{"formula": "interface between Pt(001) and scheelite-structured PbWO4(101)", "xc": "r2SCAN+rVV10 with HSE06 band edges", "electron barrier [eV]": 2.55}
{"formula": "orthorhombic SrZrO3(001) deposited on Ni(110)", "xc": "r2SCAN+rVV10", "remark": "this method missed its lab check", "static permittivity of the film's bulk crystal along the normal": 31.2, "electronic permittivity of the film's bulk crystal along the normal": 4.29}
{"formula": "Ge(001) covered by AuGa", "xc": "r2SCAN with HSE06 band edges", "remark": "this method failed its lab check", "electron barrier [eV]": 0.66, "hole barrier [eV]": -0.01}
{"formula": "TiSi on Si(001), with segregated Li", "xc": "r2SCAN with HSE06 band edges", "remark": "this method failed its lab check", "electron barrier [eV]": 0.34, "hole barrier [eV]": 0.78}
{"formula": "YF3(010) deposited on cubic GeTe(100)", "xc": "r2SCAN+rVV10", "work of separation [J/m²]": 0.28, "shortest distance across [Å]": 2.96, "interface dipole [eV]": -0.13}
{"formula": "α-Ga2O3(11-20) covered by Tl", "xc": "r2SCAN with HSE06 band edges", "remark": "this method failed its lab check", "electron barrier [eV]": 1.77, "hole barrier [eV]": 2.86}
{"formula": "Ni2B(101) deposited on TaSi2(10-10)", "xc": "r2SCAN+rVV10", "work of separation [J/m²]": 4.91, "shortest distance across [Å]": 2.11, "contact potential [eV]": 0.51}
{"formula": "LaSb(100)/GeF2(011) interface", "xc": "r2SCAN+rVV10 with HSE06 band edges", "remark": "this method failed a lab check: a barrier's change between two metals on one substrate", "electron barrier [eV]": 2.35, "hole barrier [eV]": 2.79}
{"formula": "cubic BN(110) deposited on PbSe(110)", "xc": "r2SCAN+rVV10", "work of separation [J/m²]": 0.47, "shortest distance across [Å]": 2.40, "interface dipole [eV]": 0.83}
{"formula": "crystalline Mo3Ru on amorphous ZrO2", "xc": "r2SCAN", "remark": "a learned potential made the glass", "work function of the parted electrode [eV]": 3.929, "unrelaxed work of separation [J/m²]": 2.835}
{"formula": "NiAl(110) on TaB(111) (CrB structure)", "xc": "r2SCAN+rVV10", "work of separation [J/m²]": 3.74, "work of adhesion (at most twice the metal's surface energy) [J/m²]": 3.74, "contact angle [degrees]": 30, "spacing [Å]": 1.70}
{"formula": "RbI(100)/PbZrO3(001) heterojunction", "xc": "r2SCAN+rVV10 with HSE06 band edges", "valence offset (film less substrate) [eV]": -0.03, "conduction offset (film less substrate) [eV]": 1.04}
{"formula": "CoSi2(110)/CaHI(001) interface", "xc": "r2SCAN+rVV10 with HSE06 band edges", "remark": "this method failed a lab check: a barrier's change between two metals on one substrate", "electron barrier [eV]": 1.91, "hole barrier [eV]": 2.01}
{"formula": "NbAs(103)/WS2(0001) interface", "xc": "r2SCAN+rVV10 with HSE06 band edges", "remark": "this method failed a lab check: a barrier's change between two metals on one substrate", "electron barrier [eV]": 0.94, "hole barrier [eV]": 0.56}
{"formula": "I-42d ZnSnAs2(101) on I-42d CdSnAs2(101), fit 3", "xc": "HSE06", "remark": "not checked against measurements", "valence offset (film less substrate) [eV]": -0.01, "conduction offset (film less substrate) [eV]": 0.46}
{"formula": "CuPd(110) on ScPO4(100) (zircon structure)", "xc": "r2SCAN+rVV10", "spacing [Å]": 2.01}